Compound, System, Theory, Remark, Lower-bound estimate of the decadic logarithm of the uptake-rate ratio of TiN(100) to HfO2 at 150 °C, Lower-bound estimate of the decadic logarithm of the uptake-rate ratio of TiN(100) to HfO2 at 250 °C, log10(r_TiN(100)/r_HfO2) upper bound (150 °C), log10(r_TiN(100)/r_HfO2) upper bound (250 °C)
"bare TiN(100) vs. a-HfO2, σ(OH) = 6.7 nm⁻²", "initial uptake of tetrakis(dimethylamido)hafnium after the inhibitor (dimethylamino)trimethylsilane (100 Pa; a full layer wherever it stays), precursor at 10 Pa", transition-state theory on optB88-vdW//r2SCAN+rVV10 (no better than guessing on published processes), "r2SCAN+rVV10 missed its lab check on sticking probabilities; first steps on ideal surfaces, not a film's selectivity; one patch of a glass that a learned potential made; the limits are for a further step that takes 1 s or no time; this approach missed its lab check on selectivity; uptake on HfO2 is rough; uptake on TiN(100) may be too high", 1.2, 3.1, 14.2, 13.4